Simulation summary

PtAg₃ (space group C2/m), (010)-oriented surface, 7.1 Å thick film / HSE06 (remark: doubtful: it includes the strain energy of another functional's geometry) / E_surf 1.1 J m-2
RuTlF₆ (space group R-3m), (11-20)-oriented surface, 7.7 Å thick film / SevenNet-0 (machine-learned potential) / E_surf 0.1 J m-2